Calculated properties

Calculations on Ba2Zn3As2O2 (space group #139) with HSE06 yield a calculated direct band gap of 1.16 eV, a calculated E_g^SOC of 0.95 eV and a calculated SOC-corrected minimum direct gap of 1.04 eV.